{"compound": "SnPtO4", "space_group": "P2/m", "method": "GGA-PBEsol", "bulk modulus [GPa]": 194}
{"compound": "SrLi2GeSe4", "space_group": "I-42m", "method": "GGA-PBEsol", "bulk modulus [GPa]": 37}
{"compound": "Hg2Ba2AsSbF2", "space_group": "P4mm", "method": "PET-MAD-S 1.6 (machine-learned potential)", "remark": "doubtful: the cell is unstable against strain in DFT", "bulk modulus [GPa]": 39}
{"compound": "Ru4Co2NiAl7", "space_group": "C2/m", "method": "GGA-PBEsol", "bulk modulus [GPa]": 205}
{"compound": "ordered Mg0.25Zn0.75S0.5Se0.5", "space_group": "Pmm2", "system": "in the CdZn3S2Se2 lattice", "method": "r²SCAN", "bulk modulus [GPa]": 60}
{"compound": "ordered Mg0.4Cd0.6S0.8Se0.2", "space_group": "I-4m2", "method": "r²SCAN", "bulk modulus [GPa]": 59}
{"compound": "PtPd7Mo", "space_group": "Imm2", "method": "EAM (force field)", "bulk modulus [GPa]": 175}
{"compound": "ScInSe2", "space_group": "P4/mmm", "method": "GGA-PBEsol", "bulk modulus [GPa]": 64}
{"compound": "CoSr2PO6", "space_group": "Fm-3m", "method": "GGA-PBEsol", "bulk modulus [GPa]": 176}
{"compound": "InCuCo4", "space_group": "F-43m", "method": "MACE-MPA-0 (machine-learned potential)", "bulk modulus [GPa]": 153}
{"compound": "fcc titanium", "method": "DFT-LDA", "bulk modulus [GPa]": 123, "observed": "Ti (P63/mmc): bulk modulus = 107.7 GPa (293 K)"}
{"compound": "HfSi (hafnium monosilicide)", "space_group": "Fm-3m", "method": "GGA-PBEsol", "bulk modulus [GPa]": 128}
{"compound": "ordered Ga0.75Al0.25As0.75Sb0.25", "space_group": "R3m", "method": "PET-OMat-S+D3(BJ) (machine-learned potential)", "bulk modulus [GPa]": 62}
{"compound": "Mg2NiAg", "space_group": "Fm-3m", "method": "HSE12s", "bulk modulus [GPa]": 75}
{"compound": "C16H4I4N4", "space_group": "P-1", "method": "PET-OMAD-S+D3(BJ) (machine-learned potential)", "bulk modulus [GPa]": 21}
{"compound": "PbGe2Si3N8", "space_group": "Pm", "method": "MACE-MPA-0 (machine-learned potential)", "bulk modulus [GPa]": 135}
{"compound": "MgAs2", "space_group": "Cmce", "method": "r²SCAN", "bulk modulus [GPa]": 57}
{"compound": "NbCs2I6", "space_group": "Fm-3m", "method": "GGA-PBEsol", "bulk modulus [GPa]": 12}
{"compound": "PbHgF6", "space_group": "P-3", "method": "SevenNet-0 (machine-learned potential)", "bulk modulus [GPa]": 10}
{"compound": "Cd2BO3F", "space_group": "R-3c", "method": "HSE", "bulk modulus [GPa]": 69}
{"compound": "PbGaLaCa", "space_group": "Amm2", "method": "GGA-PBEsol", "bulk modulus [GPa]": 49}
{"compound": "ordered Cd0.8Hg0.2S0.2Te0.8", "space_group": "Cm", "method": "PET-OMAD-S (machine-learned potential)", "bulk modulus [GPa]": 43}
{"compound": "ordered Cd0.875Zn0.125S0.75Se0.25", "space_group": "P3m1", "method": "Stillinger-Weber (force field)", "bulk modulus [GPa]": 62}
{"compound": "PtCo4Ti5", "space_group": "P4/mmm", "method": "EAM (force field)", "remark": "doubtful: it relaxed to a cell whose proportions differ from the given one's by over 8%", "bulk modulus [GPa]": 144}
{"compound": "B6P3BiSb2", "space_group": "P3m1", "method": "r²SCAN", "bulk modulus [GPa]": 122}
{"compound": "NiPt2La", "space_group": "P4/mmm", "method": "PET-OMat-S (machine-learned potential)", "bulk modulus [GPa]": 132}
{"compound": "MgTa4C2As", "space_group": "P-6m2", "method": "GGA-PBEsol", "bulk modulus [GPa]": 166}
{"compound": "Sc2Ti6N", "space_group": "P-3m1", "method": "HSE", "bulk modulus [GPa]": 110}
{"compound": "Al2Cu5Ti3", "space_group": "P4/mmm", "method": "EAM (force field)", "bulk modulus [GPa]": 86}
{"compound": "Co3Ti2Y", "space_group": "P4/mmm", "method": "MACE-MPA-0 (machine-learned potential)", "bulk modulus [GPa]": 125}
{"compound": "Cu8Ta", "space_group": "I4/mmm", "method": "SevenNet-0 (machine-learned potential)", "bulk modulus [GPa]": 132}
{"compound": "Ni2Ta3", "space_group": "I4/mmm", "method": "EAM (force field)", "bulk modulus [GPa]": 138}